Relaxed structures from a DFT study of the reaction Na-O + H2 → Na-H + H-O of one molecule with one Na-O bond in amorphous Na2Si2O5

They can include metastable forms, forms that only their symmetry keeps from distorting, and reference structures, such as a clean host or a free molecule. Many lattices were held, and may come from another functional. Learned potentials proposed many of the starting structures, and made any amorphous part.

A cell of the film with the gas or its products, at a minimum along the reaction's path (2 H, 24 Na, 60 O and 24 Si atoms), relaxed in r2SCAN+rVV10:
110
Lattice="11.727 -0.1606 0.0429 -0.1636 11.0935 -0.3904 0.0427 -0.3998 11.1736" pbc="T T T"
Si 6.029 8.494 -0.178
O 5.6 1.387 0.008
O 4.494 8.269 0.226
Na 0.18 10.51 0.341
O 6.434 5.437 0.514
Na 0.843 6.926 0.625
Na 9.698 7.465 0.936
H 9.402 10.269 0.921
O 7.003 8.365 1.137
O 1.117 1.555 1.35
Na 10.957 2.653 1.303
Na 2.174 4.503 1.433
Na 7.854 3.739 1.455
H 9.787 9.941 1.482
Si 5.316 1.589 1.692
O 2.843 6.73 1.733
Si 3.736 8.025 1.652
O 3.684 1.271 1.764
O -0.012 4.984 1.769
O 11.524 8.497 1.844
O 5.627 3.129 1.927
O 2.968 9.441 1.967
Na 4.959 5.324 2.066
O 6.208 0.559 2.484
Si 2.23 1.568 2.482
Si 6.569 8.175 2.734
O 9.502 6.041 2.754
O 4.948 7.938 2.77
O 9.284 2.173 3.033
Na 8.287 0.117 3.051
Si 11.008 5.382 3.097
O 2.328 2.996 3.264
O 7.018 6.665 3.263
Si 11.612 8.274 3.42
Si 2.427 10.002 3.377
O 1.928 0.364 3.58
O 7.119 9.339 3.636
O 0.065 6.795 3.771
Si 8.335 5.956 3.923
O 8.019 4.315 3.986
O 4.141 4.826 4
O 1.365 8.959 4.012
Si 9.299 3.235 4.189
Na 5.986 3.311 4.2
O 10.613 4.239 4.25
Na 2.396 6.553 4.358
O 10.539 8.957 4.367
Na 5.747 -0.038 4.48
Si 3.291 3.57 4.515
O 3.582 10.136 4.513
Na 5.319 6.384 5.006
O 4.145 2.371 5.138
Na 8.559 8.889 5.215
O 8.687 6.536 5.343
O 2.196 4.284 5.526
Na 0.203 10.398 5.56
O 9.142 2.663 5.735
O 3.989 7.873 5.927
Si 3.92 9.434 5.962
Na 10.763 7.358 6.155
O 5.311 10.295 6.296
O 7.712 0.562 6.564
Na 10.064 4.833 6.666
O 0.476 5.903 6.738
Si 1.337 4.599 6.84
Si 8.238 2.065 6.949
Na 3.967 1.308 7.031
O 6.901 2.979 7.045
O 5.669 5.391 6.983
O 2.852 10.107 7.036
O 0.419 3.241 7.109
Si 6.74 10.51 7.067
Na 7.394 6.907 7.302
O 7.593 9.209 7.261
O 11.443 9.02 7.538
O 0.245 0.64 7.785
Si 5.991 4.102 7.821
Na 3.903 6.61 7.811
O 2.401 4.717 8.144
O 9.453 6.622 8.09
O 9.123 2.005 8.309
Si 0.658 2.127 8.251
O 4.646 3.275 8.367
Na 0.754 7.315 8.458
Si -0.122 10.431 8.463
O 2.279 2.144 8.588
Na 9.331 8.736 8.599
Si 2.722 9.67 8.644
O 6.519 0.21 8.865
O 2.78 8.136 8.9
Si 3.132 3.531 9.008
O 10.097 4.321 8.975
O 6.86 4.468 9.162
O 1.37 10.411 9.25
Si 9.935 5.902 9.425
O 3.925 10.571 9.358
Si 9.924 2.827 9.546
O 11.498 2.291 9.607
O 10.466 10.442 9.614
O 6.517 7.025 9.85
Si 5.62 -0.246 10.157
O 11.15 6.567 10.204
Na 8.639 0.414 10.259
Si 7.124 5.554 10.366
O 6.271 9.574 10.354
O 8.709 5.826 10.548
O 3.201 3.61 10.577
Na 2.613 1.191 10.79
Na 5.438 3.249 10.839
O 9.212 2.516 10.918

A cell of the film with the gas or its products, at a minimum along the reaction's path (2 H, 24 Na, 60 O and 24 Si atoms), relaxed in r2SCAN+rVV10:
110
Lattice="11.727 -0.1606 0.0429 -0.1636 11.0935 -0.3904 0.0427 -0.3998 11.1736" pbc="T T T"
Si 5.92 8.533 -0.165
O 5.561 1.437 0.013
O 4.389 8.313 0.243
Na 0.169 10.539 0.326
H 9.137 10.358 0.52
O 6.453 5.482 0.557
Na 0.792 6.976 0.625
H 8.447 10.096 0.669
Na 9.636 7.561 0.923
O 6.896 8.399 1.149
O 1.091 1.588 1.35
Na 10.924 2.69 1.293
Na 7.81 3.749 1.482
Na 2.126 4.53 1.468
Si 5.286 1.627 1.703
O 2.769 6.74 1.738
Si 3.648 8.042 1.672
O 3.657 1.279 1.784
O -0.068 5.02 1.756
O 11.465 8.582 1.809
O 5.565 3.176 1.942
O 2.881 9.458 1.983
Na 4.918 5.367 2.12
O 6.214 0.613 2.471
Si 2.198 1.584 2.488
O 9.43 6.076 2.709
O 4.862 7.946 2.787
Si 6.476 8.221 2.755
Na 8.271 0.156 3.125
O 9.257 2.22 3.064
Si 10.941 5.439 3.068
O 2.296 3.005 3.287
O 6.949 6.713 3.289
Si 11.531 8.356 3.384
Si 2.362 10.029 3.396
O 1.873 0.396 3.595
O 7.019 9.393 3.648
O -0.027 6.874 3.727
Si 8.291 6.014 3.909
O 7.988 4.371 3.993
O 1.276 9.01 4.026
O 4.036 4.843 4.092
Si 9.266 3.294 4.207
Na 6.011 3.388 4.185
O 10.575 4.309 4.248
O 10.453 9.045 4.322
Na 5.608 0.177 4.495
Si 3.325 3.475 4.524
Na 2.241 6.639 4.533
O 3.531 10.154 4.512
O 4.276 2.251 4.944
Na 5.233 6.427 5.034
Na 8.493 8.932 5.197
O 8.691 6.602 5.312
Na 0.083 10.524 5.511
O 9.109 2.735 5.76
O 2.335 3.841 5.788
O 3.953 7.93 5.976
Si 3.893 9.493 5.973
Na 10.79 7.404 6.09
O 5.28 10.358 6.288
O 0.724 5.949 6.49
O 7.695 0.607 6.576
Na 10.187 4.823 6.658
Na 3.81 1.424 6.949
Si 1.417 4.588 6.867
Si 8.202 2.114 6.968
O 5.659 5.44 6.997
O 2.823 10.188 7.031
O 6.863 3.02 7.071
Si 6.707 10.552 7.066
O 0.301 3.411 7.246
Na 7.441 6.907 7.254
O 7.551 9.24 7.253
O 11.432 9.103 7.488
O 0.186 0.745 7.783
Si 5.954 4.147 7.84
Na 3.949 6.711 7.904
O 9.553 6.648 8.008
O 2.371 4.815 8.237
O 9.079 2.045 8.332
Si 0.578 2.221 8.31
O 4.59 3.327 8.356
Na 0.736 7.332 8.383
Na 9.328 8.768 8.54
Si 11.572 10.342 8.477
O 2.204 2.237 8.62
Si 2.677 9.746 8.635
O 6.495 0.237 8.875
O 2.718 8.214 8.898
O 10 4.361 9.022
Si 3.104 3.592 9.054
O 6.801 4.507 9.198
O 1.329 10.5 9.229
Si 9.914 5.961 9.403
O 3.877 10.641 9.359
Si 9.843 2.865 9.587
O 10.429 10.476 9.586
O 11.418 2.332 9.679
O 6.373 7.048 9.864
Si 5.574 -0.195 10.159
O 11.137 6.598 10.185
Na 8.593 0.424 10.29
Si 7.067 5.619 10.38
O 6.186 9.605 10.364
O 8.639 6.008 10.467
O 3.204 3.636 10.621
Na 2.6 1.237 10.8
O 9.121 2.544 10.95
Na 5.436 3.297 10.876

A cell of the film after the reaction (2 H, 24 Na, 60 O and 24 Si atoms), relaxed in r2SCAN+rVV10:
110
Lattice="11.727 -0.1606 0.0429 -0.1636 11.0935 -0.3904 0.0427 -0.3998 11.1736" pbc="T T T"
Si 5.86 8.531 -0.218
Na 0.986 5.942 -0.089
O 5.477 1.445 0.04
O 4.315 8.274 0.134
Na 11.443 10.545 0.304
O 6.43 5.425 0.447
H 9.264 10.177 0.766
Na 9.66 7.807 0.911
O 6.78 8.368 1.117
Na 10.861 2.637 1.402
Na 7.781 3.697 1.431
O 0.98 1.517 1.467
O 2.394 6.966 1.499
H 0.86 7.985 1.485
Si 3.53 8.059 1.543
Si 5.203 1.639 1.724
O 3.56 1.367 1.84
O -0.038 4.937 1.781
O 0.066 8.509 1.787
O 5.54 3.179 1.945
Na 2.285 4.682 1.906
O 2.951 9.536 1.965
Na 5.137 5.366 2.14
O 6.099 0.613 2.509
Si 2.102 1.564 2.585
O 9.476 6.109 2.717
O 4.736 7.746 2.651
Si 6.351 8.137 2.694
Na 8.226 -0.024 2.769
O 9.154 2.191 3.068
Si 10.949 5.383 3.068
O 6.912 6.652 3.203
Si -0.029 8.366 3.431
Si 2.449 10.015 3.412
O 2.142 2.949 3.455
O 6.853 9.285 3.64
O 1.861 0.342 3.692
O 0.052 6.752 3.798
O 7.947 4.39 3.949
O 3.909 4.869 3.869
Si 8.275 6.026 3.865
O 1.419 8.916 4.055
Na 5.97 3.298 4.191
Si 9.193 3.282 4.193
O 10.527 4.267 4.236
O 10.528 8.983 4.172
Na 5.791 0.059 4.541
O 3.647 10.136 4.485
Si 3.222 3.591 4.567
Na 2.228 6.677 4.843
Na 5.177 6.374 4.982
Na 8.496 8.994 5.101
O 4.165 2.446 5.156
O 8.63 6.647 5.268
Na 0.088 10.628 5.346
O 2.296 4.308 5.73
O 9.013 2.781 5.757
O 3.983 7.929 5.988
Si 3.939 9.495 5.971
Na 10.654 7.433 6.155
O 5.31 10.356 6.328
O 7.702 0.605 6.591
Na 10.119 4.819 6.71
O 0.567 6.091 6.668
Si 1.347 4.757 6.934
O 5.611 5.422 6.942
Si 8.152 2.129 6.979
O 2.834 10.217 6.966
Na 3.98 1.414 7.101
O 6.754 2.958 7.093
Si 6.738 10.557 7.109
O 0.33 3.477 7.194
Na 7.407 6.939 7.237
O 7.578 9.24 7.247
O 11.398 9.184 7.335
O 0.236 0.826 7.627
Si 5.943 4.174 7.838
Na 4.026 6.777 7.972
O 9.506 6.67 8.063
Si 0.602 2.271 8.238
O 9.069 2.131 8.302
O 2.317 4.907 8.3
Si 11.553 10.429 8.313
Na 0.663 7.534 8.426
O 4.585 3.452 8.518
O 2.22 2.31 8.603
Na 9.29 8.822 8.623
Si 2.659 9.811 8.575
O 2.719 8.281 8.849
O 6.486 0.264 8.892
Si 3.049 3.678 9.11
O 10.032 4.379 9.114
O 6.921 4.586 9.083
O 1.289 10.557 9.108
Si 9.912 5.986 9.45
O 11.446 2.341 9.615
Si 9.849 2.842 9.591
O 3.998 -0.361 9.694
O 10.573 -0.476 9.78
O 6.36 7.056 9.815
Si 5.533 -0.159 10.152
O 11.163 6.616 10.205
Si 7.095 5.643 10.33
O 6.095 9.614 10.345
O 8.649 6.062 10.527
O 3.016 3.77 10.684
Na 8.736 0.236 10.794
Na 2.414 1.248 10.853
Na 5.325 3.296 10.879
O 9.169 2.49 10.967

A cell of the film after the gas was taken out (24 Na, 60 O and 24 Si atoms), relaxed in r2SCAN+rVV10:
108
Lattice="11.727 -0.1606 0.0429 -0.1636 11.0935 -0.3904 0.0427 -0.3998 11.1736" pbc="T T T"
Si 6.051 8.51 -0.183
O 5.598 1.388 0.004
O 4.513 8.309 0.219
Na 0.132 10.534 0.394
O 6.414 5.45 0.507
Na 0.823 6.966 0.65
Na 9.668 7.501 0.937
O 7.028 8.373 1.133
O 1.131 1.565 1.341
Na 10.972 2.669 1.29
Na 7.854 3.747 1.444
Na 2.169 4.516 1.408
Si 3.745 8.041 1.636
Si 5.33 1.588 1.692
O 2.852 6.745 1.703
O 3.699 1.266 1.776
O -0.01 4.995 1.765
O 5.636 3.13 1.926
O 11.469 8.538 1.86
O 2.968 9.449 1.962
Na 4.958 5.325 2.071
O 6.236 0.562 2.475
Si 2.24 1.576 2.478
O 9.499 6.049 2.747
Si 6.577 8.173 2.727
O 4.956 7.949 2.755
Na 8.323 0.09 3.035
O 9.315 2.155 3.034
Si 11.005 5.392 3.091
O 2.334 3.008 3.252
O 7.014 6.659 3.255
Si 11.59 8.293 3.432
Si 2.424 10.011 3.372
O 1.928 0.374 3.574
O 7.131 9.333 3.632
O 0.06 6.809 3.76
Si 8.331 5.947 3.913
O 8.023 4.303 3.956
O 4.135 4.836 4.003
O 1.358 8.969 4.001
Si 9.307 3.23 4.179
Na 5.987 3.316 4.201
O 10.612 4.247 4.243
Na 2.381 6.552 4.356
O 10.543 8.956 4.419
Na 5.753 -0.041 4.473
Si 3.288 3.575 4.511
O 3.576 10.143 4.512
Na 5.319 6.388 4.998
O 4.143 2.376 5.13
Na 8.554 8.876 5.225
O 8.676 6.518 5.34
O 2.186 4.278 5.523
Na 0.238 10.361 5.608
O 9.132 2.679 5.731
O 3.987 7.875 5.915
Si 3.921 9.436 5.958
Na 10.758 7.35 6.172
O 5.314 10.295 6.288
O 7.715 0.564 6.558
Na 10.042 4.831 6.665
O 0.46 5.885 6.739
Si 1.323 4.582 6.838
Si 8.236 2.068 6.945
Na 3.952 1.307 7.018
O 6.898 2.979 7.045
O 5.664 5.389 6.973
O 2.856 10.102 7.04
O 0.415 3.216 7.108
Si 6.742 10.515 7.062
Na 7.389 6.904 7.3
O 7.593 9.213 7.263
O 11.447 9 7.579
O 0.239 0.619 7.814
Si 5.984 4.102 7.815
Na 3.887 6.596 7.785
O 2.389 4.704 8.142
O 9.439 6.619 8.099
O 9.124 2.006 8.304
Si 0.654 2.112 8.26
O 4.64 3.273 8.359
Na 0.758 7.291 8.472
Si -0.114 10.413 8.5
O 2.276 2.131 8.591
Na 9.327 8.734 8.606
Si 2.731 9.655 8.649
O 6.518 0.219 8.856
O 2.783 8.119 8.89
Si 3.128 3.522 9.005
O 10.096 4.321 8.977
O 6.849 4.473 9.158
O 1.387 10.399 9.267
Si 9.928 5.9 9.434
O 3.942 10.544 9.362
Si 9.92 2.826 9.545
O 11.493 2.289 9.613
O 10.478 10.427 9.656
O 6.53 7.036 9.845
Si 5.633 -0.246 10.153
O 11.137 6.57 10.215
Na 8.648 0.403 10.269
Si 7.116 5.559 10.363
O 6.311 9.589 10.35
O 3.202 3.6 10.573
O 8.702 5.813 10.557
Na 2.634 1.172 10.791
Na 5.436 3.249 10.837
O 9.206 2.513 10.915

A cell of the film with the gas or its products, at a minimum along the reaction's path (2 H, 24 Na, 60 O and 24 Si atoms), relaxed in r2SCAN+rVV10:
110
Lattice="12.013 0.8759 -0.0353 0.8504 10.7735 -0.0115 -0.0292 -0.0181 11.2346" pbc="T T T"
O 8.947 8.158 0.053
O 1.169 2.947 0.243
Na 8.239 1.299 0.295
O 11.297 6.855 0.331
O 3.144 8.325 0.313
O 7.546 10.357 0.478
Na 2.988 1.492 0.625
Na 4.376 6.256 0.654
O 5.052 10.115 0.698
Na 7.57 5.855 0.84
O 7.279 3.386 0.878
Na 1.281 7.099 1.217
Si 8.311 9.111 1.168
Si 3.999 9.176 1.426
Si 0.948 3.119 1.799
O 9.532 5.577 1.85
Si 10.94 6.268 1.867
O 4.903 3.99 1.978
O 9.449 9.909 2.001
O 2.827 5.646 2.088
O 7.408 8.089 2.063
Si 6.403 3.247 2.22
O 11.992 2.76 2.298
O 12.206 5.339 2.269
O 4.814 8.072 2.306
O 2.983 10.075 2.32
O 6.002 1.613 2.391
O 2.423 3.026 2.558
Si 3.474 4.362 2.791
O 11.103 7.604 2.802
O 9.963 1.138 2.904
O 0.935 8.555 3.011
Si 6.198 8.345 3.178
O 6.301 9.955 3.391
Si 9.841 10.693 3.352
Si 11.253 1.971 3.477
O 7.106 3.772 3.556
Si 2.091 9.594 3.622
Si 6.052 0.646 3.67
Na 8.809 5.238 3.94
Si 11.812 8.584 3.879
O 8.502 11.251 4.105
O 0.345 0.101 4.182
O 10.631 9.687 4.344
O 3.718 4.479 4.376
Na 2.674 6.598 4.488
O 6.279 7.448 4.472
O 10.574 2.941 4.601
Na 2.738 2.212 4.701
O 3.004 8.979 4.742
O 5.139 1.254 4.838
Na 5.855 5.143 4.786
O 12.516 8.002 5.137
Na 8.192 2.563 5.249
O 10.533 5.499 5.424
Si 11.206 4.094 5.608
O 0.84 2.97 5.662
Na 4.64 8.268 6.242
Si 5.052 1.609 6.436
Na 1.594 8.731 6.412
Na 7.373 7.313 6.479
O 6.262 2.691 6.596
O 7.515 4.987 6.569
Na 0.46 5.657 6.729
Na 9.98 9.916 6.743
O 3.625 2.146 6.791
Na 3.377 4.386 6.779
O 2.894 6.751 6.855
O 8.941 1.44 7.103
O 11.108 3.666 7.218
O 6.258 11.02 7.245
Si 0.833 2.687 7.383
Si 6.769 3.943 7.504
Na 11.076 1.291 7.62
O 8.082 9.112 7.681
Na 9.469 5.15 7.754
O 11.985 9.859 7.807
O 1.067 1.248 7.981
O 1.46 3.997 8.007
O 5.665 7.12 7.984
O 5.422 4.485 8.277
Si 7.287 10.323 8.315
Si 2.705 6.976 8.403
Si 8.518 1.796 8.598
Na 3.14 0.912 8.722
O 7.741 3.311 8.674
O 1.121 6.737 8.857
O 2.966 8.544 8.879
Si 5.259 5.986 9.011
O 7.346 0.706 9.07
Si 12.127 8.933 9.068
O 3.6 5.988 9.365
Na 7.392 7.665 9.437
O 10.713 8.276 9.464
O 6.287 9.79 9.543
H 11.127 4.319 9.582
O 9.633 1.901 9.757
O 9.267 6.055 9.816
Na 1.577 4.622 10.079
Na 12.071 2.103 10.204
H 11.496 4.325 10.235
Si 2.428 9.21 10.293
Na 5.843 3.388 10.387
O 6.012 5.953 10.423
O 0.83 8.784 10.41
Si 10.06 7.231 10.51
O 2.741 10.726 10.473
O 4.859 1.418 10.58
Na 9.112 3.989 10.843
Si 6.123 10.711 10.896

A cell of the film with the gas or its products, at a minimum along the reaction's path (2 H, 24 Na, 60 O and 24 Si atoms), relaxed in r2SCAN+rVV10:
110
Lattice="12.013 0.8759 -0.0353 0.8504 10.7735 -0.0115 -0.0292 -0.0181 11.2346" pbc="T T T"
Na 9.457 4.229 0.229
Na 8.093 1.468 0.274
O 1.426 3.074 0.261
O 11.274 6.957 0.378
O 3.141 8.363 0.399
O 7.526 10.496 0.401
Na 3.01 1.489 0.657
Na 4.287 6.241 0.662
O 5.052 10.142 0.668
Na 7.554 5.93 0.805
O 7.284 3.495 0.937
Si 8.334 9.278 1.091
Na 1.31 7.12 1.31
Si 4.04 9.216 1.475
Si 1.042 3.228 1.779
Si 10.968 6.391 1.938
O 7.437 8.173 1.882
O 4.901 4.069 2.033
O 9.53 5.762 1.97
O 9.394 10.062 2.018
O 12.041 2.853 2.19
O 12.23 5.42 2.225
Si 6.401 3.339 2.281
O 2.866 5.766 2.284
O 6.012 1.693 2.399
O 4.882 8.146 2.369
O 3.073 10.16 2.378
O 2.438 3.126 2.669
O 10.021 1.227 2.807
O 11.227 7.73 2.84
Si 3.5 4.44 2.913
Si 6.341 8.377 3.125
O 1.031 8.66 3.081
Si 9.869 10.841 3.337
Si 11.294 2.087 3.38
O 6.472 9.982 3.398
O 7.099 3.852 3.618
Si 6.105 0.72 3.676
Si 2.157 9.728 3.685
Si 11.871 8.736 3.931
Na 8.66 5.504 3.993
O 7.709 0.657 4.124
O 0.376 0.251 4.157
O 10.668 9.839 4.324
O 6.554 7.414 4.36
O 10.57 3.055 4.47
O 3.781 4.509 4.491
Na 2.71 6.694 4.552
O 5.146 1.294 4.828
Na 2.74 2.249 4.759
Na 5.874 5.188 4.9
O 3.042 9.168 4.855
O 10.594 5.67 5.187
Na 8.238 2.699 5.255
O 12.501 8.217 5.258
Si 11.183 4.247 5.447
O 0.816 3.094 5.572
Na 4.771 8.404 6.312
Si 5.051 1.549 6.446
Na 7.518 7.117 6.506
O 7.632 4.821 6.637
Na 12.4 6.58 6.636
Na 1.679 8.82 6.561
O 6.327 2.53 6.726
Na 10.006 9.708 6.7
O 3.663 2.158 6.831
O 3.01 6.854 6.82
O 8.965 1.263 6.944
Na 3.369 4.395 6.867
Na 11.147 1.293 7.01
O 11.013 3.745 7.027
O 6.153 10.853 7.129
Si 0.721 2.767 7.282
Si 6.865 3.811 7.586
O 8.034 8.996 7.628
O 0.981 1.305 7.822
O 5.753 7.012 7.934
O 1.36 4.04 7.962
O 11.937 9.993 7.965
Si 7.184 10.187 8.216
Si 8.458 1.57 8.401
O 5.569 4.392 8.398
Na 9.589 4.778 8.403
Si 2.769 6.977 8.371
Na 3.015 1.052 8.743
O 7.91 3.114 8.69
O 1.159 6.756 8.707
O 7.242 0.603 8.897
Si 5.303 5.94 9.012
O 2.994 8.521 8.953
Si 12.147 8.875 9.064
O 3.638 5.931 9.27
O 10.777 8.053 9.321
H 10.993 11.328 9.38
Na 7.368 7.648 9.469
O 6.232 9.732 9.508
O 9.621 1.357 9.595
H 10.956 4.101 9.995
Na 0.795 4.591 10.012
Na 0.235 1.539 10.134
O 9.049 6.153 10.113
Si 2.399 9.186 10.347
O 4.807 1.42 10.472
O 5.951 6.003 10.469
O 0.829 8.633 10.466
O 2.635 10.725 10.472
Na 5.666 3.469 10.563
Si 10.031 7.302 10.555
Si 6.083 10.723 10.817
O 9.088 8.496 11.173

A cell of the film after the reaction (2 H, 24 Na, 60 O and 24 Si atoms), relaxed in r2SCAN+rVV10:
110
Lattice="12.013 0.8759 -0.0353 0.8504 10.7735 -0.0115 -0.0292 -0.0181 11.2346" pbc="T T T"
O 9.115 8.45 -0.004
Na 9.439 4.198 0.124
O 1.427 3.07 0.259
O 11.304 6.924 0.328
O 3.119 8.372 0.378
O 7.519 10.441 0.379
Na 8.056 1.452 0.462
Na 4.286 6.231 0.63
Na 3.021 1.495 0.652
O 5.043 10.141 0.655
Na 7.577 5.941 0.786
O 7.297 3.532 0.954
Si 8.321 9.247 1.114
Na 1.328 7.104 1.288
Si 4.024 9.22 1.455
Si 1.045 3.22 1.777
O 9.551 5.729 1.913
Si 10.982 6.374 1.892
O 7.43 8.155 1.929
O 9.363 10.078 2.026
O 4.909 4.034 2.052
O 12.035 2.851 2.188
O 12.247 5.421 2.221
Si 6.423 3.346 2.296
O 2.886 5.752 2.266
O 6.1 1.679 2.39
O 4.864 8.153 2.353
O 3.061 10.169 2.357
O 2.441 3.116 2.667
O 10.008 1.219 2.819
O 11.212 7.73 2.781
Si 3.506 4.428 2.913
O 1.02 8.662 3.042
Si 6.305 8.384 3.142
Si 11.29 2.081 3.376
O 6.457 9.993 3.393
Si 9.87 10.822 3.354
O 7.111 3.847 3.643
Si 6.126 0.717 3.682
Si 2.148 9.721 3.66
Na 8.72 5.437 3.944
Si 11.877 8.708 3.887
O 0.371 0.241 4.147
O 7.72 0.623 4.172
O 10.678 9.805 4.316
O 6.476 7.442 4.398
O 10.571 3.055 4.465
O 3.779 4.506 4.492
Na 2.731 6.685 4.538
O 5.157 1.323 4.808
Na 2.74 2.24 4.75
O 3.038 9.148 4.822
Na 5.873 5.189 4.914
O 10.601 5.662 5.187
O 12.534 8.156 5.185
Na 8.25 2.685 5.292
Si 11.196 4.241 5.443
O 0.828 3.088 5.567
Na 4.754 8.402 6.301
Si 5.053 1.55 6.432
Na 7.506 7.119 6.504
Na 1.669 8.77 6.504
Na 12.437 6.581 6.631
O 6.329 2.526 6.735
O 7.639 4.814 6.669
Na 9.984 9.735 6.706
O 3.663 2.149 6.819
O 2.976 6.833 6.835
Na 3.369 4.384 6.865
O 8.986 1.297 7.046
O 11.025 3.733 7.019
Na 11.156 1.278 7.066
O 6.152 10.844 7.095
Si 0.73 2.764 7.28
Si 6.845 3.81 7.602
O 8.023 8.993 7.623
O 0.997 1.306 7.827
O 5.739 7.017 7.928
O 11.961 9.942 7.876
O 1.368 4.039 7.957
Si 7.161 10.179 8.201
Na 9.572 4.789 8.33
O 5.53 4.397 8.379
Si 2.751 6.975 8.387
Si 8.42 1.583 8.485
Na 3.031 1.035 8.729
O 7.853 3.125 8.748
O 1.149 6.744 8.761
O 7.203 0.59 8.904
O 2.978 8.531 8.937
Si 5.296 5.945 9.007
Si 12.143 8.892 9.04
O 3.638 5.952 9.298
O 10.75 8.123 9.329
Na 7.371 7.648 9.461
O 6.192 9.728 9.483
H 10.874 11.359 9.666
O 9.507 1.405 9.761
H 10.969 4.091 9.925
Na 0.787 4.59 10.008
Na 0.268 1.558 10.119
O 9.069 6.154 10.052
Si 2.391 9.212 10.325
O 0.804 8.707 10.427
O 4.829 1.42 10.481
Na 5.714 3.46 10.55
O 5.97 5.994 10.454
Si 10.041 7.295 10.534
O 2.66 10.744 10.459
Si 6.08 10.711 10.803

A cell of the film after the gas was taken out (24 Na, 60 O and 24 Si atoms), relaxed in r2SCAN+rVV10:
108
Lattice="12.013 0.8759 -0.0353 0.8504 10.7735 -0.0115 -0.0292 -0.0181 11.2346" pbc="T T T"
O 8.942 8.09 0.072
Na 8.174 1.301 0.241
O 0.992 2.965 0.222
O 3.163 8.352 0.278
O 11.354 6.889 0.407
Na 2.975 1.565 0.541
O 7.544 10.308 0.488
Na 4.374 6.261 0.585
O 5.034 10.162 0.711
Na 7.59 5.838 0.817
O 7.303 3.388 0.873
Na 1.321 7.129 1.204
Si 8.319 9.069 1.179
Si 3.997 9.187 1.418
Si 0.908 3.11 1.794
O 9.566 5.533 1.838
O 4.913 3.985 1.943
Si 10.959 6.255 1.921
O 2.832 5.641 2.028
O 9.459 9.873 2.006
O 7.42 8.052 2.084
Si 6.412 3.248 2.205
O 12.003 2.74 2.34
O 12.218 5.328 2.347
O 4.822 8.073 2.276
O 2.952 10.038 2.321
O 6.015 1.613 2.382
O 2.429 3.014 2.463
Si 3.471 4.356 2.732
O 9.962 1.123 2.909
O 11.042 7.568 2.889
O 0.912 8.509 3.026
Si 6.192 8.333 3.172
O 6.307 9.945 3.368
Si 9.839 10.678 3.35
Si 11.253 1.94 3.502
O 7.103 3.783 3.543
Si 2.074 9.548 3.628
Si 6.052 0.637 3.655
Na 8.794 5.265 3.947
Si 11.789 8.566 3.921
O 8.499 11.242 4.096
O 0.332 0.053 4.202
O 3.69 4.461 4.323
O 10.621 9.689 4.366
Na 2.633 6.555 4.494
O 6.251 7.445 4.472
O 10.583 2.908 4.63
Na 2.73 2.235 4.665
O 2.994 8.925 4.737
O 5.136 1.231 4.827
Na 5.828 5.13 4.775
Na 8.197 2.566 5.228
O 12.498 8.004 5.185
O 10.526 5.482 5.423
Si 11.207 4.085 5.616
O 0.847 2.986 5.671
Na 4.636 8.207 6.195
Si 5.052 1.639 6.412
Na 1.604 8.735 6.439
O 6.238 2.755 6.525
Na 7.393 7.326 6.467
O 7.533 5.019 6.564
Na 9.974 9.931 6.735
O 3.616 2.157 6.76
Na 3.352 4.38 6.811
Na 0.429 5.653 6.773
O 2.88 6.725 6.869
O 8.929 1.454 7.104
O 11.116 3.647 7.224
O 6.29 11.097 7.276
Si 0.835 2.672 7.387
Si 6.76 3.972 7.472
Na 11.071 1.288 7.573
O 8.082 9.146 7.684
Na 9.467 5.053 7.829
O 11.963 9.857 7.815
O 1.079 1.218 7.942
O 5.678 7.152 7.965
O 1.436 3.975 8.055
O 5.413 4.518 8.245
Si 7.302 10.361 8.332
Si 2.703 6.981 8.414
Si 8.525 1.831 8.6
O 7.706 3.315 8.644
Na 3.165 0.88 8.668
O 2.95 8.566 8.85
O 1.119 6.75 8.883
Si 5.275 6.016 8.99
O 7.388 0.713 9.109
Si 12.125 8.951 9.087
O 3.625 6.029 9.38
Na 7.414 7.705 9.417
O 10.725 8.29 9.527
O 6.285 9.82 9.545
O 9.647 1.975 9.749
O 9.435 5.963 9.874
Na 1.306 4.672 10.11
Na 12.057 2.132 10.153
Si 2.437 9.243 10.269
Na 5.887 3.411 10.36
O 6.056 5.976 10.388
O 0.839 8.823 10.409
O 2.753 10.76 10.439
O 4.913 1.44 10.604
Si 10.116 7.207 10.562
Si 6.129 10.72 10.915
Na 9.311 3.973 11.052
